Calculated properties

Task: estimate the r²SCAN+U+rVV10 result for triclinic Fe₉(OH)₂₇·5H₂O [P1, No. 1].
Answer: bulk modulus B0 65 GPa